Simulation summary

compound; symmetry; case; functional; remark; result
MgHf2In3; Cmmm; (100) surface, 6.2 Å film; hybrid DFT (HSE06); -; density of states N(E) averaged over approximately EF ± 0.2 eV 0.424 states/eV per atom
Ga2NP; Cm, #8; point defect Li_i[0], 24-atom supercell; r2SCAN+SOC; -; "calculated widest band gap in the vicinity of the Fermi level 0.290 eV; calculated energy gap between occupied and unoccupied states 0.000 eV"
Ti2MoGe6; C222, #21; point defect Ta_Ti, site fraction 1/8; vdW-DF3-opt2; doubtful: it includes the strain energy of another functional's geometry; energy of substitution 0.69 eV
Ni7Cu2; P-62m, #189; -; DFT-PBEsol; -; net spin moment 0.40 μB per atom